When Te2MoO9 (P4/mmm) is calculated with CHGNet 0.3.0 (machine-learned potential), the elastic constant C44 is 50.66 GPa, the Poisson's ratio (Hill average) is 0.259, the longitudinal speed of sound in a polycrystal is 7.873 km/s, the transverse speed of sound in a polycrystal is 4.492 km/s and the elastic Debye temperature is 614.0 K.